S₂Sc₂Se₂Te₃Y₂ (011̄) surface in P1̄ by DFT (r2SCAN) -> surface energy per unit area 0.29 J/m^2
MoS₂Se₂W (112̄8) surface in P6̄m2 by r2SCAN+rVV10 -> surface energy per unit area 1.47 J/m^2
pyrite-type zinc diselenide, temperature: 900, bands: hse06, carriers: electrons, doping: 19 by AMSET without the carriers' screening of phonons (r2SCAN's bands fitted to HSE06's, with spin-orbit coupling) -> AMSET-calculated electron mobility μe at 900 K 10 cm2/V·s, electron mobility μe at 900 K along the second-highest-mobility axis (AMSET) 10 cm2/V·s, relative contribution of polar optical phonons to electron scattering in the pure crystal at 900 K 93 %, inverse electron lifetime due to polar phonons in the impurity-free crystal at 900 K 259.3 per ps, μe (n = 10¹⁹ cm⁻³, 900 K, AMSET) 10 cm2/V·s, n-type electrical conductivity from AMSET at a carrier density of 10¹⁹ cm⁻³ and T = 900 K 16 S/cm
ReScW₃ in R3m by Meep, on r2SCAN -> wire-grid PER at 365 nm 40.3 dB, transmission of the wire grid at 365 nm 65 %
HHfN in R3̄m by r2SCAN+rVV10 -> shear modulus μ 48 GPa, Young's modulus 133 GPa
AsCs₂Sb in P2₁2₁2₁ by r2SCAN+rVV10 -> incompressibility 13 GPa
SSe₉ (112̄2) surface in P3₁21 by r2SCAN+rVV10 -> surface energy per unit area 0.24 J/m^2
silver (Ag) in Pnnm by DFT (r2SCAN) -> ΔEf 0.02 eV atom⁻¹
Ge₂Pb₂Tm₅ in Cmce by DFT (r2SCAN) -> atomic volume 25.6 Å³/atom
CdBrCl in R3m, temperature: 300 by r2SCAN+rVV10 -> lattice thermal conductivity κL in the c direction at room temperature from the phonon BTE with the r2SCAN functional 0.81 W/(m·K)
rock-salt zirconium nitride in Fm3̄m by DFT (r2SCAN) -> r2SCAN resistivity of a square wire of width 8 nm at room temperature 20.8 μΩ cm
HfGeSe3 in Pnma by r2SCAN+rVV10 -> crystallographic density Dx 6.24 g/cc, decomposition energy (negative if stable) 14 meV atom⁻¹, energy of cohesion 4.78 eV atom⁻¹